First-principles data

* amorphous In-Ga-Zn oxide (In:Ga:Zn = 1:4:1), Ga atom (bonded to 4 O; 3.20 Å from the defect) at an O vacancy (charge 0; the missing O was bonded to 3 Ga; nearest metals Ga at 1.6 Å, Ga at 1.7 Å, Ga at 2.4 Å, Ga at 2.8 Å and Ga at 3.2 Å): HSE06 on r2SCAN geometries (remark: such values missed their lab check; a learned potential made the glass; the sign means little, as η is near 1) NQCC C_Q for Ga-71 20.4 MHz
* SF₄/Si(111):H, with each top-layer Si bonded to a single H, molecular adsorption, coverage 0.87 nm⁻²: r2SCAN+rVV10 surface distortion energy 0.01 eV, ΔE_def of the adsorbate 0.00 eV, ΔE_int of the deformed adsorbate and slab -0.21 eV, change in nonlocal dispersion energy on adsorption -0.15 eV, ZPE change on adsorption 0.01 eV, highest harmonic wavenumber of the adsorbate 851 cm⁻¹
* MoO(N(CH₃)₂)* → MoO* + N(CH₃)₂* on the Mo(321) surface: optB88-vdW//rev-vdW-DF2 (remark: the same calculation in rev-vdW-DF2 missed its lab check) reaction barrier measured from the adsorbed reactant 0.63 eV
* [RuF(OH)₃(H₂O)₂]⁻(aq), octahedral, spin multiplicity 2: B3LYP-D4/C-PCM with no outer waters max. harmonic vib. freq. 3806 cm⁻¹
* gaseous SiF3(hfac), name: trifluoro(hexafluoroacetylacetonato)silane: r2SCAN-D4//ωB97X-D3(BJ) (remark: not checked against measurements) vertical ionization potential 10.78 eV, adiabatic ionization energy (AIE) including structural rearrangement of the cation 10.29 eV, EA_v 1.68 eV, electron affinity (adiabatic) 2.96 eV, vertical detachment energy of the anion 3.38 eV
* low-density a-InGaZnO₄ (ρ = 5.53 g/cm³), In atom (bonded to 4 O; 3.91 Å from the defect) at interstitial H (charge -1; as H on metal; nearest metals Zn at 1.7 Å, In at 1.9 Å, Zn at 3.0 Å, Ga at 3.3 Å and Ga at 3.5 Å): LAK on r2SCAN geometries (remark: such values missed their lab check, which had only other elements; a learned potential made the glass; usually not the lowest form at this charge) C_Q (e²qQ/h) of ¹¹⁵In -192 MHz
* rutile TiO2 with 2 Al for Ti and 1 O vacancy in 16 formula units, lowest arrangement found, (110) film strained 50% of the way to the lattice of SnO2, space group Cm, the ideal rutile cell's axes a ≤ b: PBEsol (remark: not checked against measurements; the rutile cell can't hold a distortion that may lower it; for one orientation of the dopants) a-axis length 4.575 Å, cell length b 4.575 Å, c lattice parameter 3.072 Å, volume per f.u. 32.14 Å3, largest absolute difference between a cell angle and 90° 1.4 °
* beta-Ga2O3 (C2/m), B migration by the vacancy mechanism, path: the lowest for long-range travel along one line, on Ga's site, paired with a vacancy of Ga, charge -3: PBEsol (remark: a rival form or path lies close; not checked against measurements) pressure derivative of the migration barrier, dE_m/dP -0.8 Å3, ∂E_m/∂ε_biax in the (001) plane, tensile strain positive -4 meV/%, change in migration barrier per unit tensile strain, uniaxial stress along [100] -2 meV/%
* amorphous SiO₂ with 4.1 OH/nm², reaction Ru(tmm)(CO)3 → Ru(tmm)(CO)2* + CO (Ru(tmm)(CO)3 = tricarbonyl(trimethylenemethane)ruthenium) at a full inhibitor layer of 1,2,4-triazole (bound by triazole + OH* → C2H2N3* + H2O; 3.4 per nm²), less one molecule per cell,, 1.45 nm² surface unit cell: r2SCAN+rVV10 (remark: not checked against measurements; one patch of a glass that a learned potential made; the slab has a lower form) E_TS relative to the separated reactants 1.35 eV, ΔE‡ (from the adsorbed state) 2.01 eV, transition-state destabilization by the inhibitor (positive if raised), inhibited minus uninhibited surface at their respective best sites 0.31 eV, adsorbed-product state energy with respect to the isolated reactants 1.06 eV, overall reaction energy, separated reactants to separated products 1.32 eV
* amorphous In-Ga-Zn-O (In:Ga:Zn = 10:1:1), O atom (bonded to 3 In and 1 Zn; 3.54 Å from the defect) at interstitial H (charge -1; as a hydroxyl; nearest metals In at 2.4 Å, In at 2.5 Å, In at 2.6 Å, In at 2.7 Å and In at 2.9 Å): LAK on r2SCAN geometries (remark: such values missed their lab check; a learned potential made the glass; the structure isn't a minimum in HSE06; it may ionize in a larger cell; metals trap two of the electrons, and in HSE06 such forms are almost never as stable as charge +1; includes a lasting rearrangement of the glass) ¹⁷O quadrupolar coupling constant C_Q -2.48 MHz
* a-GaZnO (Ga:Zn = 1:2), Ga atom (bonded to 5 O; 3.77 Å from the defect) at interstitial H (charge -1; as H on metal; nearest metals Zn at 1.6 Å, Zn at 1.7 Å, Zn at 2.9 Å, Ga at 3.0 Å and Zn at 3.2 Å): LAK on r2SCAN geometries (remark: such values missed their lab check; a learned potential made the glass; usually not the lowest form at this charge) NQCC C_Q for Ga-71 -13.6 MHz
* gaseous FeOF, name: fluorooxoiron: binary-encounter-Bethe (BEB) theory on Hartree-Fock orbitals with an ωB97M-V threshold (remark: not checked against measurements; its ionization threshold is unsure; Hartree-Fock's electronic state may differ from DFT's; a ground state's spin is unsure) total electron-impact ionization cross section Q_ion(12 eV) 0.0120 Å², total electron-impact ionization cross section Q_ion(15 eV) 0.133 Å², total electron-impact ionization cross section Q_ion(20 eV) 0.931 Å², total electron-impact ionization cross section Q_ion(30 eV) 2.44 Å², total electron-impact ionization cross section Q_ion(50 eV) 4.05 Å², total electron-impact ionization cross section Q_ion(70 eV) 4.73 Å²